We ran r²SCAN on an O atom (bonded to 2 Ga and 1 Zn; 3.22 Å from the defect) at interstitial H (charge -1; as a hydroxyl; nearest metals Ga at 2.5 Å, Zn at 2.5 Å, Ga at 2.6 Å, Ga at 2.7 Å and Ga at 2.9 Å) in amorphous gallium zinc oxide with an atomic Ga:Zn ratio of 5:1 (remark: not checked against measurements; a learned potential made the glass; metals trap two of the electrons; without the cell's charged background, about 0.2 eV higher per unit of positive charge; with the core hole its sign may differ) and found that its O 1s XPS binding energy shift (initial-state approximation) referenced to the mean of all O sites in the defect-free film is 0.01 eV and its O 1s binding energy shift in the initial-state approximation, relative to the same atom without the defect is -0.06 eV.